With r2SCAN with HSE06 band edges, we obtain for interstitial H in CuZn3InS5 [P1] a trap level E<sub>t</sub> − E<sub>v</sub> (-1/+1) of 1.56 eV and a trap depth E<sub>c</sub> − E<sub>t</sub> (-1/+1) of 0.62 eV.
With HSE, we obtain for Cs on Tb's site in Cs3Tb2DyS6 [C2/m] (remark: further charges may be stable; 4f levels left out) a trap level E<sub>t</sub> − E<sub>v</sub> (-2/-1) of 0.77 eV and a trap depth E<sub>c</sub> − E<sub>t</sub> (-2/-1) of 2.22 eV.